Simulation summary

Crystal; Case; Functional; Remark; Result
the aqueous cleavage of the Si-Ge bond of Si(SiH3)2(OH)-GeH3 (a cluster model of SiGe) by HF2⁻; 3 further explicit waters, etchant at 1 mol/L, associative path; ωB97M-V/SMD//B3LYP-D4; "this method missed its lab check; no saddle was found, so a constrained structure stands in for it"; ΔG(isolated reactants → transition state 2) for cleavage of the Si–Ge bond at 25 °C 57.3 kJ mol⁻¹
aqueous cleavage of the Si-O bond of Si(OH)2(O⁻)-OSiH3 (a cluster model of SiO2 in an alkali) by acid hydrolysis with H3O⁺; with 3 extra explicit water molecules and 1 M etchant, via an associative route; r2SCAN-D4/SMD//B3LYP-D4; "this method missed its lab check; in ωB97M-V/SMD it lies below a neighboring minimum, so is no barrier from that side"; "Gibbs free energy of TS2 (2 H transfers) relative to the separated reactants at 25 °C -8.4 kJ mol⁻¹; Gibbs free energy of TS3 (Si-O bond cleavage and H transfer) relative to the separated reactants at 25 °C -5.3 kJ mol⁻¹"
hydrolysis of the Si–O bond of Si(OCH2CH3)3-OCH2CH3 in aqueous solution; associative pathway in pure water, 3 extra explicit H2O; ωB97M-V/C-PCM//B3LYP-D4; "this method missed its lab check; in ωB97M-V/SMD it lies below a neighboring minimum, so is no barrier from that side"; "Gibbs free energy of TS2 (2 H transfers) relative to the separated reactants at 25 °C 106.6 kJ mol⁻¹; Gibbs free energy of the third transition state (Si–O cleavage with 2 H transfers) relative to the separated reactants at 25 °C 108.8 kJ mol⁻¹"
aqueous cleavage of the Ge-Si bond of GeH-Si at a corner of a ten-atom cage cut from silicon and capped with H, as on a (111) face, with Si elsewhere (a cluster model of SiGe) by water; +3 explicit H2O, pure H2O, direct, no adduct; ωB97M-V/SMD//B3LYP-D4; "this method missed its lab check; in ωB97M-V/SMD it lies below a neighboring minimum, so is no barrier from that side"; Gibbs free energy of the second transition state (H transfer) relative to the separated reactants at 25 °C 169.5 kJ mol⁻¹
breaking of the Ge-Si bond in a cluster model of SiGe, Ge(SiH3)(OH)2-SiH3, on reaction with HCl in the aqueous phase; 3 extra explicit H2O, [preassociated etchant] = 1 M, direct route, no adduct; ωB97M-V/C-PCM//B3LYP-D4; "this method missed its lab check; in ωB97M-V/SMD it lies below a neighboring minimum, so is no barrier from that side"; Gibbs free energy of TS2 (2 H transfers) relative to the separated reactants at 25 °C 134.8 kJ mol⁻¹
aqueous etch step in which H2O, aided by the H2PO4⁻ ion, breaks the Si-O bond of the SiO2 model cluster Si(OH)2F-OSi(OH)3; with 3 extra explicit water molecules and 1 M etchant, via an associative route; r2SCAN-D4/SMD//B3LYP-D4; "this method missed its lab check; in ωB97M-V/SMD it lies below a neighboring minimum, so is no barrier from that side"; "Gibbs free energy of TS2 (2 H transfers) relative to the separated reactants at 25 °C 7.0 kJ mol⁻¹; ΔG(TS4) vs. separated reactants (Si–O cleavage, 25 °C) 29.5 kJ mol⁻¹"
aqueous-phase oxidation of InCl2(H2O)-PH2 (a model cluster for InP) with Br2 at the In-P bond; 1 M etchant, +3 explicit H2O, multi-step oxidation; ωB97M-V/SMD//B3LYP-D4; "this method missed its lab check; the vibrations don't confirm a saddle; includes the metal's uptake of water; the metal may hold too few waters"; ΔG(isolated reactants → transition state 2) for cleavage of the In–P bond at 25 °C -150.1 kJ mol⁻¹
attack by H2O2, with retention of its O–O bond, that ruptures the Y–O bond of an YCl2(H2O)-OY(OH)2(H2O) cluster representing Y2O3 in aqueous medium; microsolvated by 3 extra waters, 1 mol/L etchant, metal binds the entering ligand first; LC-ωPBE-D3(BJ)/SMD//B3LYP-D4; "this method missed its lab check; in ωB97M-V/SMD it lies below a neighboring minimum, so is no barrier from that side; includes the metal's uptake of water; the metal may hold too few waters; forms with a further bridge, which can be much lower, were left out"; Gibbs free energy of the second transition state (H transfer) relative to the separated reactants at 25 °C -80.5 kJ mol⁻¹
Si-N bond breaking in silicon nitride (modeled by the cluster Si(NH2)2(OH)-NHSiH3) by an aqueous etchant of HF plus HCl; associative route in 1 M pre-associated etchant with 3 extra explicit solvent waters; PBE0-D3(BJ)/SMD//B3LYP-D4; "this method missed its lab check; the vibrations don't confirm a saddle"; ΔG‡(TS2) with respect to the separated reactants for Si–O bond formation at 25 °C -74.5 kJ mol⁻¹
the aqueous cleavage of the Si-N bond of Si(NH2)3-NH2 (a cluster model of silicon nitride) by water (helped by H2SO4); 3 further explicit waters, etchant at 1 mol/L, its parts already together, associative path; LC-ωPBE-D3(BJ)/SMD//B3LYP-D4; "this method missed its lab check; in ωB97M-V/SMD it lies below a neighboring minimum, so is no barrier from that side"; Gibbs free energy of the second transition state (H transfer) relative to the separated reactants at 25 °C -81.0 kJ mol⁻¹
OH⁻-induced splitting of the Si–N bond of the water-solvated silicon nitride cluster Si(NHSiH3)2(NH2)-NH2; with 3 extra explicit water molecules and 1 M etchant, via an associative route; ωB97M-V/C-PCM//B3LYP-D4; "this method missed its lab check; in ωB97M-V/SMD it lies below a neighboring minimum, so is no barrier from that side"; "Gibbs free energy of the second transition state (H transfer) relative to the separated reactants at 25 °C 41.5 kJ mol⁻¹; free energy at 25 °C of the third activated complex (cleavage of the Si-N bond) with the separated reactants taken as zero 14.1 kJ mol⁻¹"
hydrolytic cleavage of the gallium–phosphorus bond of the GaP model compound Ga(OH)2(H2O)-PH2 by H3O⁺ in aqueous acid; 1 further explicit water, etchant at 1 mol/L, hydrolysis; LC-ωPBE-D3(BJ)/SMD//B3LYP-D4; "this method missed its lab check; in ωB97M-V/SMD it lies below a neighboring minimum, so is no barrier from that side; includes the metal's uptake of water; the metal may hold too few waters; with so few waters the separated reactants lie too high, so the etchant seems too reactive"; ΔG(isolated reactants → transition state 2) for cleavage of the Ga–P bond at 25 °C -6.0 kJ mol⁻¹
aqueous cleavage of the Si-O bond of Si(OH)2-O in the ring Si(OH)2O(Si(OH)2O) (a cluster model of strained SiO2) by HF; with 3 extra explicit water molecules and 1 M etchant, via an associative route; LC-ωPBE-D3(BJ)/SMD//B3LYP-D4; "this method missed its lab check; in ωB97M-V/SMD it lies below a neighboring minimum, so is no barrier from that side"; free energy of the second transition state (Si–O bond breaking and hydrogen transfer) with respect to the isolated reactants at 25 °C -26.0 kJ mol⁻¹
aqueous cleavage of the Si-N bond of Si(OH)-NH at a corner of the cage Si4(NH)6, whose other corners bear H (a cluster model of silicon nitride) by acid hydrolysis with H3O⁺; with 3 extra explicit water molecules and 1 M etchant, via an associative route; LC-ωPBE-D3(BJ)/SMD//B3LYP-D4; "this method missed its lab check; in ωB97M-V/SMD it lies below a neighboring minimum, so is no barrier from that side"; free energy of the second transition state (Si–N bond breaking and hydrogen transfer) with respect to the isolated reactants at 25 °C -15.1 kJ mol⁻¹
Si(OH)3-N(SiH3)2 + NH3 reaction in water (Si–N bond breaking, silicon nitride cluster model); with 3 extra explicit water molecules and 1 M etchant, via an associative route; r2SCAN-D4/SMD//B3LYP-D4; "this method missed its lab check; in ωB97M-V/SMD it lies below a neighboring minimum, so is no barrier from that side"; ΔG(isolated reactants → transition state 2) for cleavage of the Si–N bond at 25 °C 83.2 kJ mol⁻¹
Si–Si scission by HF2⁻(aq) at SiF-Si in a Si(111) cluster model (corner site, H-terminated Si10 cage); with 3 extra explicit water molecules and 1 M etchant, via an associative route; PBE0-D3(BJ)/SMD//B3LYP-D4; "this method missed its lab check; no saddle was found, so a constrained structure stands in for it"; Gibbs energy change from the separated reactants to transition state 2 (Si–Si bond scission) at 25 °C 86.2 kJ mol⁻¹
aqueous cleavage of the Si-O bond of SiF3-OSi(CH3)3 (a cluster model of a silylated oxide or low-k film) by water (helped by H3PO4); with 3 extra explicit water molecules and 1 M etchant, via an associative route; PBE0-D3(BJ)/SMD//B3LYP-D4; "this method missed its lab check; in ωB97M-V/SMD it lies below a neighboring minimum, so is no barrier from that side"; Gibbs free energy of the second transition state (H transfer) relative to the separated reactants at 25 °C 22.8 kJ mol⁻¹
Si–Si bond cleavage by aqueous F⁻ at the (100)-like SiHF-Si edge site of the H-terminated Si10 cage cluster; with 3 extra explicit water molecules and 1 M etchant, via an associative route; ωB97M-V/SMD//B3LYP-D4; "this method missed its lab check; no saddle was found, so a constrained structure stands in for it"; Gibbs energy change from the separated reactants to transition state 2 (Si–Si bond scission) at 25 °C 37.6 kJ mol⁻¹
Si-N bond breaking by H2O (H3PO4-assisted, aqueous, Si3N4 cluster model Si(NHSiH3)(OH)2-NHSiH3); with 3 extra explicit water molecules and 1 M etchant, via an associative route; ωB97M-V/C-PCM//B3LYP-D4; "this method missed its lab check; in ωB97M-V/SMD it lies below a neighboring minimum, so is no barrier from that side"; Gibbs free energy of the second transition state (H transfer) relative to the separated reactants at 25 °C 28.2 kJ mol⁻¹
NH2O⁻-mediated Si–O bond scission in the SiO2 model cluster SiF3-OSi(OH)3 in water; with 3 extra explicit water molecules and 1 M etchant, via an associative route; LC-ωPBE-D3(BJ)/SMD//B3LYP-D4; "this method missed its lab check; in ωB97M-V/SMD it lies below a neighboring minimum, so is no barrier from that side"; "ΔG‡(TS2) with respect to the separated reactants for Si–O bond formation at 25 °C -61.9 kJ mol⁻¹; G_rel of the 3rd TS (H transfer, T = 25 °C, zero at separated reactants) -69.3 kJ mol⁻¹"
Ge(SiH3)F2-H + H2O2 reaction (aqueous Ge-H oxidation, cluster model of SiGe); 1 M etchant, +3 explicit H2O, multi-step oxidation; ωB97M-V/SMD//B3LYP-D4; "this method missed its lab check; probably too high, as this functional overestimates saddles with a long O-O bond"; Gibbs free energy of TS2 (H–O bond formation, Ge–H and O–O bond cleavage) relative to the separated reactants at 25 °C 131.4 kJ mol⁻¹
aqueous cleavage of the Si-Si bond of SiH(OH)-SiH2 in the ring SiH(OH)(SiH2)3 (a cluster model of amorphous silicon) by F⁻; with 3 extra explicit water molecules and 1 M etchant, via an associative route; ωB97M-V/SMD//B3LYP-D4; "this method missed its lab check; in ωB97M-V/SMD it lies below a neighboring minimum, so is no barrier from that side"; Gibbs energy change from the separated reactants to transition state 2 (Si–Si bond scission) at 25 °C 16.5 kJ mol⁻¹
H3PO4-mediated Si–O bond hydrolysis in Si(OH)3–OSi(OH)3 (SiO2 cluster model) in water; with 3 extra explicit water molecules and 1 M etchant, via an associative route; ωB97M-V/SMD//B3LYP-D4; "this method missed its lab check; in ωB97M-V/SMD it lies below a neighboring minimum, so is no barrier from that side"; Gibbs free energy of the second transition state (H transfer) relative to the separated reactants at 25 °C 77.3 kJ mol⁻¹
the aqueous cleavage of the Si-O bond of Si(OSi(OH)3)2F-OSi(OH)3 (a cluster model of SiO2) by acid hydrolysis with H3O⁺; 3 further explicit waters, etchant at 1 mol/L, associative path; ωB97M-V/C-PCM//B3LYP-D4; "this method missed its lab check; in ωB97M-V/SMD it lies below a neighboring minimum, so is no barrier from that side; probably too high, as the hydronium must stay beside the bond"; "Gibbs free energy of the second transition state (H transfer) relative to the separated reactants at 25 °C 86.1 kJ mol⁻¹; Gibbs free energy of TS3 (Si-O bond cleavage and H transfer) relative to the separated reactants at 25 °C 85.4 kJ mol⁻¹"